DFT results

Formula & Case & Method & Remark & Result \\
\hline
α-cristobalite SiO$_{2}$(101) surface with 4.9 single silanols/nm² & etch step (*O)2SnF2 + H2O(g) → (*O)SnF2(OH) + *OH (H2O breaking the Sn-O back bond; once the site has reacted with 1 HF; Sn in place of the reacting Si atom; the site also has a dative bond to *OH), 1.63 nm² cell & r2SCAN+rVV10 & charges from the smooth valence density & net charge of the gas-derived atoms from Bader analysis of the adsorbed product state 0.09 e \\
β-Si3N4(0001) with 6.0 NH2 and 6.0 NH per nm² & etch step (*N)2SiF2 + COF2(g) → (*N)SiF3 + *N(COF) (COF2 breaking the Si-N back bond; once the site has reacted with 1 HF; the site also has a dative bond to *NH2), 1.50 nm² cell & r2SCAN+rVV10 & charges from the smooth valence density & transition-state Bader charge summed over all atoms of the incoming gas -0.47 e; net charge of the gas-derived atoms from Bader analysis of the adsorbed product state -0.64 e \\